Compound & Space group & Functional & Result \\
\hline
Sr3Ti4V2O15 & P1 & PBE+U & net magnetic moment μ 0.08 μB/atom \\
ordered Ga$_{1.5}$Al$_{1.5}$N$_2$P & Cm, no. 8 & DFT-PBEsol & atomic volume 13.5 Å3/atom \\